r2SCAN gives a Zn atom (bonded to 4 O; 2.90 Å from the defect) at an O vacancy (charge +2; the missing O was bonded to 1 In and 3 Zn; nearest metals Zn at 1.9 Å, Zn at 2.3 Å, In at 2.3 Å, Zn at 2.6 Å and Zn at 2.9 Å) in amorphous In-Zn-O with In:Zn = 1:2 (remark: such values missed their lab check; a learned potential made the glass) an electric quadrupole interaction constant C_Q(⁶⁷Zn) of 12.4 MHz and an asymmetry parameter η of the electric field gradient tensor of 0.37.
LAK on r²SCAN geometries predicts that a Zn atom (bonded to 4 O; 3.64 Å from the defect) at interstitial H (charge -1; as H on metal; nearest metals In at 1.8 Å, In at 2.7 Å, Zn at 2.9 Å, In at 2.9 Å and Zn at 3.5 Å) in amorphous In-Zn-O with In:Zn = 1:1 (remark: such values missed their lab check; a learned potential made the glass; the structure isn't a minimum in HSE06; usually not the lowest form at this charge; the sign means little, as η is near 1) has an electric quadrupole interaction constant C_Q(⁶⁷Zn) of 7.7 MHz.
HSE06 on r²SCAN geometries predicts that a Zn atom (bonded to 4 O; 3.31 Å from the defect) at an O vacancy holding two H (charge 0; as two H on metals; the missing O was bonded to 2 In and 2 Zn; nearest metals Zn at 1.9 Å, In at 2.2 Å, In at 2.5 Å, Zn at 2.7 Å and Zn at 3.6 Å) in amorphous In-Zn oxide (In:Zn = 1:5) (remark: such values missed their lab check; a learned potential made the glass) has an electric quadrupole interaction constant C_Q(⁶⁷Zn) of -19.3 MHz.
LAK on r²SCAN geometries predicts that a Zn atom (with a share of the trapped electrons; neighbours O at 1.96, 2.06 and 2.15 Å; nearest metal Ga at 2.43 Å; 6.21 Å from the defect) at interstitial H (charge -1; as a hydroxyl; nearest metals Ga at 2.3 Å, Zn at 2.4 Å, Zn at 2.6 Å, Zn at 2.7 Å and Zn at 3.0 Å) in amorphous Ga-Zn oxide (Ga:Zn = 1:2) (remark: such values missed their lab check; a learned potential made the glass; metals trap two of the electrons, and in HSE06 such forms are almost never as stable as charge +1; includes a lasting rearrangement of the glass) has an electric quadrupole interaction constant C_Q(⁶⁷Zn) of 26.5 MHz and an asymmetry parameter η of the electric field gradient tensor of 0.51.
r2SCAN predicts that a Zn atom (bonded to 4 O; 2.80 Å from the defect) at interstitial H (charge +1; as a hydroxyl; nearest metals Ga at 2.4 Å, Zn at 2.7 Å, Ga at 2.8 Å, Zn at 2.8 Å and Ga at 3.4 Å) in amorphous Ga-Zn-O with Ga:Zn = 1:1 (remark: such values missed their lab check; a learned potential made the glass) has an electric quadrupole interaction constant C_Q(⁶⁷Zn) of -14.1 MHz and an asymmetry parameter η of the electric field gradient tensor of 0.76.